First-principles data

Within HSE06, tetragonal Nb4Rh5As5 in #82 is found to have a theoretical band gap Eg of 1.5 eV.
trigonal Ca2Si3 in #156 was studied in r²SCAN, where its theoretical band gap Eg equals 0.0 eV.